## CdMgS2 (cadmium magnesium sulfide) (#122)
SCAN+rVV10 results
calculated smallest direct gap: 2.678 eV

## RbLiCuAs (rubidium lithium copper arsenide) (#11), (001) in-plane biaxial strain of +3%, no out-of-plane cell relaxation
DSH results
calculated smallest direct gap: 2.106 eV

## layered perovskite strontium pyroniobate (#36), uniaxial strain ∥ [001]: -1.6%
HSE06 hybrid DFT results
calculated smallest direct gap: 4.227 eV
experimental value: unstrained Sr2Nb2O7 (layered perovskite, Cmc21): band gap 3.9 eV

## In3GaN4 (indium gallium nitride) (#166)
HSE06 hybrid DFT results
calculated smallest direct gap: 1.536 eV

## carbon dioxide (CO2) (#60), under 2 GPa
r²SCAN+D3(BJ) results
calculated smallest direct gap: 7.422 eV

## ilmenite-type lithium niobate
PBE0 results
calculated smallest direct gap: 6.285 eV
experimental value: LiNbO3 (R3c): smallest direct gap 3.8 eV (single crystal, optical absorption)

## PdPbBr6 (palladium lead bromide) (#166)
BEEF-vdW results
calculated smallest direct gap: 0.372 eV

## ZrMo2O8 (P-3m1)
HSE06+D3 results
calculated smallest direct gap: 4.795 eV